Computed values

According to DFT (r2SCAN), a freestanding sheet of Mo$_4$TeS$_3$Se$_4$ (remark: doubtful) has a directional harmonic mean hole mass ⟨1/m$_h$*⟩⁻¹ of 0.610 m0.
According to DFT (PBE), Pb$_{Al}$ in orthorhombic AlSb (aluminum antimonide) (Cmc2$_1$, No. 36) (under +1.2% of biaxial strain in the (11-20) plane, 1 in 16) has a lattice parameter a of 4.412 Å, a b of 7.702 Å, a lattice parameter c of 7.320 Å, a mean distance between the dopant and its 4 nearest neighbours of 2.991 Å and a change in cell volume per atom of 1.106 %.
According to DFT (PBEsol), rhombohedral RhCo (10$\bar{1}$0) (R$\bar{3}$m, No. 166) (4.5 Å film) has a density of states N(E) averaged over approximately E$_F$ ± 0.2 eV of 1.560 states/eV per atom, a spin polarization ratio near the Fermi energy of -16.91 % and a maximum atom-resolved spin moment of 1.936 μ_B.
According to DFT (PBEsol), the (001) surface of monoclinic InGaO3 (C2/m) (11.8 Å film) has an E$_{surf}$ of 1.43 J/m^2.
According to DFT (LDA), cubic YCu (Pm$\bar{3}$m, No. 221) has an atomic volume of 19.3 Å^3/atom.
According to DFT (PBE), V$_{N}^{×}$ in GaN (gallium(III) nitride) (36-atom cell, Ga-rich) has an energy of formation of 2.65 eV.
At the BLYP level, the (100) surface of TiO2(B) (C2/m) (17.5 Å film) (remark: doubtful: it includes the strain energy of another functional's geometry) shows an E$_{surf}$ of 0.71 J/m^2. In the lab, TiO2 (rutile, P42/mnm) shows a mean surface energy of 2.2 J/m² (surface enthalpy).
According to PBEsol+D3(BJ), orthorhombic GaAl$_4$P$_5$ (1 0 0) (Imm2, No. 44) (7.8 Å film) has an IP of 5.69 eV.
At the HSE06@PBE level, alpha-quartz germania (0001) (P3$_2$21, No. 154) (7.6 Å film) shows a calculated direct band gap of 4.470 eV. Experiment gives bulk GeO2 (hexagonal, quartz type, P3121) a band gap of 6.6 eV.
At the MACE-MPA-0+D3(BJ) (machine-learned potential) level, Ga5AlSb4As2 (C2) shows a G$_H$ of 27.94 GPa, a Hill-averaged Young's modulus of 72.13 GPa, an ω$_{max}$(Γ) of the simulation cell of 327.0 cm^-1, an enthalpy of mixing ΔH$_{mix}$ from the C222 end members Ga$_5$AlSb$_6$ and Ga$_5$AlAs$_6$ of 14.89 meV/atom, a VRH Poisson's ratio of 0.291 and a H$_V$ (empirical estimate) of 4.219 GPa.
According to DFT (PBEsol), rhombohedral VSiC$_2$ (11$\bar{2}$0) (R3m, No. 160) (4.6 Å film) has a work function of 4.80 eV.
At the DFT (LDA) level, monoclinic ZrPtS$_2$Se$_2$ (Pm, No. 6) (remark: doubtful: it includes the strain energy of another functional's geometry) shows an E$_{form}$ of -0.96 eV per atom.
At the MS2 level, zinc-blende cadmium selenide (remark: doubtful: it includes the strain energy of another functional's geometry) shows an E$_{form}$ of -0.57 eV per atom. When CdSe (α, P63mc) is measured, the formation enthalpy is -147.1 kJ/mol (298.15 K, third-law evaluation, Knudsen effusion vapour pressure).
At the PBE+D3(BJ) level, Bi6Sb2SeSTe10 (P1, no. 1) shows an atomic volume of 32.4 Å^3/atom.
According to MACE-MPA-0 (machine-learned potential), tetragonal WRuN (1 0 0) (P4/nmm, No. 129) (4.2 Å film) has an E$_{surf}$ of 2.56 J/m^2.
According to DFT (LDA), rhombohedral InAl$_4$Sb$_5$ (R3m, No. 160) has a directional harmonic mean hole mass ⟨1/m$_h$*⟩⁻¹ of 0.153 m0.